{"compound": "ThNi2Ir3", "space_group": "P6/mmm", "method": "r²SCAN, from the elastic constants", "longitudinal elastic wave velocity of the polycrystalline aggregate [km s⁻¹]": 4.81, "transverse elastic wave velocity vt of the polycrystalline material [km s⁻¹]": 2.47, "Debye temperature θD calculated from elastic constants [K]": 326}
{"compound": "monoclinic Zn₂SnSiN₄", "space_group": "Pc, No. 7", "method": "r²SCAN+rVV10, from the elastic constants", "longitudinal elastic wave velocity of the polycrystalline aggregate [km s⁻¹]": 7.17, "transverse elastic wave velocity vt of the polycrystalline material [km s⁻¹]": 3.94, "Debye temperature θD calculated from elastic constants [K]": 574}